First-principles data

## RhLaGe (space group Pnma, orthorhombic)
r²SCAN results
density: 8.53 g/cm³
energy above competing phases: 31 meV/atom
cohesive energy: 5.36 eV/atom
states at Fermi level: 0.30 per eV per atom

## Y$_{2}$GeI$_{2}$ (space group R-3m, rhombohedral)
r²SCAN+rVV10 results
density: 5.16 g/cm³
energy above competing phases: -57 meV/atom
cohesive energy: 4.58 eV/atom

## Cs$_{3}$MgP$_{3}$H$_{4}$O$_{4}$ (space group P2$_{1}$, monoclinic)
r²SCAN results
energy of formation: -1.41 eV/atom

## ScBaSb (space group I4/mmm, tetragonal)
PBE results
theoretical band gap: 0.00 eV

## B(iPr)Cl2, 150 °C
PBE-D3 results
reaction energy on oxide: -0.51 eV
log10 of the selectivity for oxide: -3.93
log10 of the exposure that coats the hole, in Pa·s: 1.33
log10 of the slower surface's coated share: -1.92

## Ga$_{3}$ScN$_{4}$ (space group P3m1, trigonal)
HSE06 results
net moment: 0.00 μB/atom

## chalcopyrite NaPN2 (space group I-42d)
HSE06 results
theoretical least direct gap: 6.32 eV

## orthorhombic InAgS$_{2}$
r²SCAN+rVV10 results
density: 4.91 g/cm³
energy above competing phases: -9 meV/atom
cohesive energy: 3.54 eV/atom
experimental value: InAgS2 (chalcopyrite, I-42d): density = 5 g/cm³ (X-ray)

## SnBaI (space group R-3m, rhombohedral)
r²SCAN results
volume: 44.0 Å³/atom

## LaCoGe (space group Pnma), (010) surface
PET-MAD (on structures that it relaxed, not DFT) results
barrier to splitting gaseous NH3 by a learned potential, which relaxed the structures: 0.00 eV
barrier to splitting adsorbed NH3 by a learned potential, which relaxed the structures: 0.70 eV

## LiLu2Ru (space group Fm-3m)
r²SCAN results
net moment: 0.00 μB/atom

## Ir on GaP(110)
PBEsol results
work of separation: 5.75 J/m²
pinning slope S: 0.083

## Si: silicon with 2 Pt and 2 H added, structure c9934d
PBEsol results
energy from the start: -1.36 eV

## RbLa2H2S2 (space group P-3m1)
r²SCAN results
density: 4.24 g/cm³
energy above competing phases: 45 meV/atom
cohesive energy: 4.28 eV/atom
states at Fermi level: 0.17 per eV per atom

## RhCa$_{2}$Si$_{2}$ (space group C2/m, monoclinic)
r²SCAN results
density: 3.87 g/cm³
cohesive energy: 4.55 eV/atom
states at Fermi level: 0.387 per eV per atom

## perovskite CaCsCl$_{3}$
r²SCAN results
electronic permittivity by r2SCAN: 2.66

## BiSiI (space group P3m1)
r²SCAN+rVV10 results
net moment: 0.00 μB/atom

## FeAsP$_{3}$ (space group C2/c, monoclinic)
r²SCAN+rVV10 results
energy of formation: -0.27 eV/atom

## 20 µm, 7 × 10¹⁵ cm⁻³ doped 4H-BP epilayer
Band-to-band tunnelling model with HSE06 gap and PBE momentum matrix elements results
remark: an upper limit
log10 of the tunnelling current at breakdown: -20 A/cm²

## IrThGe$_{3}$ (space group I4mm, tetragonal)
r²SCAN results
energy of formation: -0.65 eV/atom

## beta-Y2Si2O7 (space group C2/m)
r²SCAN results
theoretical band gap: 5.46 eV

## Cu$_{8}$Ir (space group I4/mmm, tetragonal)
r²SCAN results
energy of formation: 0.04 eV/atom

## (101) orthorhombic Ni$_{2}$Ge surface, nonmagnetic calculation
r²SCAN results
surface energy: 1.54 J/m2

## ReTaO$_{6}$ (space group Cm, monoclinic)
r²SCAN+rVV10 results
energy of formation: -2.27 eV/atom

## ZrMg$_{2}$ (space group I4/mmm, tetragonal)
PBEsol results
net moment: 0.00 μB/atom

## orthorhombic AlGdO$_{3}$
r²SCAN results
largest atomic moment: 6.86 μB
magnetisation: 0.00 T
lead of parallel spins over the best other order: -2 meV per magnetic atom
experimental value: ordered moment = 6.1 μB (for Gd, below 0.83 of the Néel temperature, neutron diffraction)

## Mg$_{3}$Na$_{4}$Sb$_{2}$O$_{10}$ (space group C2/m, monoclinic)
r²SCAN results
volume: 11.6 Å³/atom

## NiCo$_{2}$Mn$_{2}$Sb$_{2}$ (space group P-4m2, tetragonal)
r²SCAN results
volume: 15.0 Å³/atom

## (211) Ni$_{2}$B surface (space group I4/mcm, tetragonal), nonmagnetic calculation
r²SCAN+rVV10 results
work function: 5.30 eV

## PtNiSi (space group P-62m, hexagonal)
r²SCAN results
density: 12.40 g/cm³
energy above competing phases: 31 meV/atom
cohesive energy: 5.61 eV/atom
states at Fermi level: 0.24 per eV per atom

## Au(100)|NiO|MgO at −0.5% strain
PBE results
work function: 3.43 eV
ordering energy: 151 meV
film's stress: 1.90 N/m
work of separation: 0.564 J/m²

## (20-21) Rh$_{6}$LiAs$_{4}$ surface (space group P-6m2, hexagonal)
r²SCAN results
surface energy: 1.31 J/m2